When the band of the twist of CH2 bonded to two C (mixed with the twist of CH2 bonded to C and N; the higher in wavenumber of 2 such; one mode per cell) at the reacting site after the step O-H* + SiMe3(NC4H8) → O-SiMe2(NC4H8)* + CH4 on amorphous SiO2 with 4.1 OH per nm² (1.5 nm² cell) is calculated with rev-vdW-DF2 (remark: such values missed their lab check in r2SCAN+rVV10; one small patch, and a learned potential made the glass; the product may have lower forms), the ν̃_harm is 1168 cm^-1.

When a C atom (bonded to 3 H and C; 1.5 Å above the adsorbate-free surface's top heavy atom) of intact adsorbed Hf(NEtMe)4 on In2O3(111) (bixbyite, clean surface) (adsorption density 0.56 nm⁻²) is calculated with r²SCAN+rVV10, the internuclear distance of the carbon-hydrogen bond is 1.09 Å and the bond distance R(C–C) is 1.52 Å.

When a free-standing (001) film of 3 cation layers cut from polar orthorhombic (Pca21) HfO2 (polar axis c, with 1 × (F⁻ added on the positive face and O replaced by F on the negative face) per 26 Å² cell) is calculated with LDA on r²SCAN+rVV10 geometries (remark: not checked against measurements; the bare film is only metastable), the formation energy per surface charge pair from the bare film and HF, with H2O as byproduct (negative values are favorable) is -4.313 eV.

We ran ωB97M-V//r²SCAN+rVV10 on Pt(MeCp)Me3 adsorbed on Si(111), with one Cl on each top Si atom (molecular adsorption, coverage 0.87 nm⁻²) (remark: not checked against measurements) and found that its ΔE_ads (negative means binding) is -0.56 eV.

We ran RPBE//rev-vdW-DF2 on the reaction (EtCp)* → cyclo[C(CHCH3)CHCHCHCH]* + H* on Al-terminated NiAl(100) and found that its activation barrier relative to the adsorbed reactant is 0.93 eV.

When Li_Ga–N_O in monoclinic gallium oxide (charge +3, at a 4-fold site of Ga and a 3-fold site of O, C1 symmetry, local vibrational mode: the 2nd highest of 3, mainly a stretch of O-N) is calculated with r2SCAN (remark: its lab check passed, but had no case like this), the ν_harm is 1267 cm^-1, the harmonic wavenumber after ¹⁴N → ¹⁵N isotopic substitution at the defect N atom is 1240 cm^-1 and the ω_harm (¹⁶O→¹⁸O, one O at 1.26 Å from defect N) is 1240 cm^-1.

We ran PBEsol on r²SCAN geometries on an additional molybdenum atom in the amorphous Y2Si2O7 matrix (in charge state +2, mean value across supercells) (remark: not checked against measurements; a learned potential made the glass; a lower path may be missing) and found that its activation barrier for moving 10 Å from the ground-state site is 3.02 eV.

We ran HSE06 on Co_i in rutile germanium dioxide [P42/mnm] (most stable configuration on the diffusion path) (remark: a rival form or path lies close; not checked against measurements) and found that its defect relaxation volume in charge state +3 at E_F = E_VBM is 15.4 Å^3 and its relaxation volume in charge state +3 with the Fermi level at the conduction band minimum is 40.7 Å^3.

When C_Si–O_C in 3C-silicon carbide [F-43m] (3C, q = +1, C_3v) is calculated with RPBE at r²SCAN's lattice, the average C–C bond length over 3 bonds to the defect C is 1.558 Å and the ⟨d(O–Si)⟩ over 3 Si neighbors of the defect O is 1.849 Å.

We ran PBEsol on layered hexagonal (held flat) AlN with Zn on 8.33% of the cation sites and Hf on 8.33% of the cation sites (clamped to the wurtzite phase's (0001) plane at +3% biaxial strain, one quasi-random Al40Zn4Hf4N48 cell) (remark: not checked against measurements) and found that its energy relative to the wurtzite film is 141.2 meV per formula unit.

When a single Pb adatom on Ta(110) is calculated with PBEsol (remark: the same calculation in r2SCAN+rVV10 missed its lab check on barriers), the E_a for hopping along the fast-diffusion direction is 0.151 eV.

We ran r2SCAN on an O atom (bonded to 1 In and 2 Zn; 3.88 Å from the defect) at interstitial H (charge -1; as a hydroxyl; nearest metals Zn at 2.6 Å, Zn at 2.6 Å, In at 2.6 Å, In at 2.6 Å and Ga at 2.7 Å) in amorphous In-Ga-Zn-O (In:Ga:Zn = 5:1:3) (remark: such values missed their lab check; a learned potential made the glass; metals trap two of the electrons, and in HSE06 such forms are almost never as stable as charge +1; includes a lasting rearrangement of the glass) and found that its oxygen-17 quadrupolar coupling C_Q is 4.48 MHz and its electric field gradient asymmetry parameter is 0.47.

We ran r²SCAN+rVV10 on Al0.75Sc0.25N with dual cation substitution by Mg (8.33%) and Si (8.33%) in the layered-hexagonal (h-BN-type) phase, layers held planar (fully relaxed Al28Sc12Si4Mg4N48 supercell, one special quasi-random structure) and found that its ECN of Mg is 4.8, its mean interatomic distance from Mg to its bonded neighbors is 2.095 Å, its ECN of N is 4.4 and its mean interatomic distance from N to its bonded neighbors is 1.984 Å.

We ran PBEsol ΔSCF on r²SCAN+rVV10 geometries on a Si atom (in SiH3; bonded to 3 H, and to Ge of the surface) of the adsorbed product of the step SiH3(NiPr2) → SiH3* + NiPr2* on clean Ge(100)-p(2×2) with buckled dimers (adsorption density 0.78 nm⁻²) (remark: its lab check passed, but had no case like this; the product may have lower forms) and found that its binding energy E_b of the silicon 2p3/2 level with respect to the vacuum level of the surface without adsorbates (calibrated to one measured line) is 104.71 eV.

When the dmbd detachment step Ru(dmbd)(CO)3* → Ru(CO)3* + dmbd* on Ru(10-15), with dmbd remaining adsorbed (dmbd: 2,3-dimethylbutadiene) is calculated with rev-vdW-DF2 (remark: it probably has a faster way to split; DFT didn't follow the whole path), the d(Ru–C) at the transition state for the bond being cleaved is 2.65 Å, the abs(ν_imag) at the TS, rigid slab is 51 cm^-1, the q_Bader(ads) at the TS is -1.27 e and the zero-point energy correction to the forward activation energy is -0.07 eV.

We ran DD-PBE0 on HSE06 geometries on B_Ga–Fe_Ga in GaN (gallium nitride) (charge +1, spin 3, about C1 symmetry, nucleus: Ga with 4 N at 1.93 to 1.95 Å, 5.5 Å from the atom with the most spin) (remark: a state with opposed spins is lower; not HSE06's ground state; the isotropic part lacks core polarization) and found that its isotropic hf interaction constant a of ⁶⁹Ga is -15.7 MHz and its b(⁶⁹Ga) (axial hf term, A∥ = a + 2b) is -0.18 MHz.

When polar orthorhombic (Pca21) HfO2 with Ga on 9.38% of the cation sites and V on 9.38% of the cation sites (stress-free, one quasi-random Hf26Ga3V3O64 cell) is calculated with r²SCAN+rVV10, the ECN of Ga is 4.8, the mean interatomic distance from Ga to its bonded neighbors is 1.964 Å, the ECN of Hf is 6.4, the mean interatomic distance from Hf to its bonded neighbors is 2.112 Å, the ECN of V is 4.5 and the mean interatomic distance from V to its bonded neighbors is 1.810 Å.

We ran r²SCAN+rVV10 on one N2 molecule in amorphous Nb2O5 (at one cell's lowest site, centred 1.13 Å from the nearest atom of the undisturbed glass, closest contact N to O 2.66 Å) (remark: not checked against measurements; a learned potential made the glass; bonds of the glass change; the energy may include a settling of the glass) and found that its E_sol (vs. free gas, < 0 if bound) is -0.60 eV and its zero-point energy correction to the solution energy is 0.05 eV.

We ran PBEsol ΔSCF on r²SCAN+rVV10 geometries on a C atom (in C8H24N4Ta; bonded to 3 H and N; C-N 1.47 Å; one of 6 alike) of reacted Ta(NMe2)5 (split into C8H24N4Ta (on W) and C2H6N (on W)) on pristine W(110) (adsorption density 0.88 nm⁻²) (remark: not checked against measurements; other products may be lower) and found that its C 1s BE shift (adsorbate-free surface WF added, ref. C bonded to 3 H and N in PDMAT gas) is -0.46 eV.

When the reaction Ir(acac)(CO)2* → Ir(CH3C(O)CC(CH3)O)(CO)2* + H* on Ir(211) precovered with 5.5 H per nm² (1.82 nm² cell, acac: acetylacetonate) is calculated with RPBE//rev-vdW-DF2 (remark: the barrier may be far too high, as the path may not begin at the reactant's lowest pose), the transition-state energy referenced to the vapour-phase reactant is 0.24 eV and the transition-state energy relative to that on the clean surface, both referenced to the gas phase is 1.28 eV.

When sigma-9 (114)[1-10] symmetric tilt grain boundary in bcc Mo containing Hf (solute on the Mo site 2.9 Å away from the interface plane, boundary area of 0.84 nm² per solute atom) is calculated with r2SCAN (remark: this method missed its lab check), the segregation energy relative to a substitutional site in bulk Mo (negative = favorable segregation) is -0.02 eV.

When H at a vacancy trap on the Si sublattice of CoSi2 (cobalt disilicide) [Fm-3m] (H coordinated by 1 Si and 2 Co, vacancy formation energy included, H referenced to H2 gas and removed Si to elemental Si) is calculated with r2SCAN (remark: not checked against measurements), the solution energy without ZPE correction is 2.33 eV and the ZPE-corrected solution energy is 2.36 eV.

We ran CCSD(T)//ωB97X-D3(BJ) on the gas-phase dissociation Si(iBu)F3 → SiF3 + iBu (remark: not checked against measurements) and found that its bond strength (BDE, 0 K) is 4.25 eV.

We ran optB88-vdW//rev-vdW-DF2 on N2* on Al/Ru-terminated RuAl(110) (remark: the same calculation in rev-vdW-DF2 missed its lab check) and found that its binding energy to the surface (negative if bound) is -0.91 eV and its formation energy referenced to gas-phase NH3 and H2 is 0.64 eV.